Computed values

CaAgZn [Ima2, #46] by r2SCAN meta-GGA => absorptive part of the interband relative permittivity at 0.5 eV 87, absorptive part of the interband relative permittivity at 0.75 eV 58, absorptive part of the interband relative permittivity at 1 eV 30, absorptive part of the interband relative permittivity at 1.25 eV 32, absorptive part of the interband relative permittivity at 1.5 eV 22, absorptive part of the interband relative permittivity at 2 eV 14